Task: estimate the HSE06 on r2SCAN geometries result for an O atom (bonded to 2 Ga and 1 Zn at 1.83 to 2.00 Å) in amorphous form of InGaZnO₄ (defect-free quenched configuration #3) (remark: such values missed their lab check; a learned potential made the glass).
Answer: quadrupole coupling C_Q of ¹⁷O 6.39 MHz